DFT results

PBEsol on HSE06 geometries gives the C-Mg pair (CO–MgHf) in polar orthorhombic hafnia [Pca21] (charge +1, spin 1/2, on the O site with 3 Hf at a mean 2.10 Å, about C1 symmetry, nucleus: O with 1 Mg at 2.03 Å and 3 Hf at 2.14 to 2.22 Å, 3.21 Å from the atom with the most spin) (remark: the electron may be partly the host's own) an a_iso(¹⁷O) of -8.50 MHz, a ¹⁷O dipolar hyperfine coupling T (A∥ = a_iso + 2T) of -2.09 MHz, a ¹⁷O C_Q of 1.40 MHz and a net spin within the atom's Voronoi cell of 0.020 electrons.
r2SCAN on HSE06 geometries gives the Mg-vacancy pair (MgAl–VAl) in θ-aluminum oxide [C2/m] (charge -1, spin 3/2, on the Al site with 4 O at a mean 1.77 Å and the Al site with 6 O at a mean 1.93 Å, about Cs symmetry, nucleus: O with 3 Al at 1.92 to 1.94 Å, 1 Mg at 2.13 Å and 1 O at 2.17 Å, 3.4 Å from the atom with the most spin) (remark: the ground state is unsure; in a test radical the isotropic part was over 25% off the all-electron value) an a_iso(¹⁷O) of -20.1 MHz and a ¹⁷O dipolar hyperfine coupling T (A∥ = a_iso + 2T) of -24.0 MHz.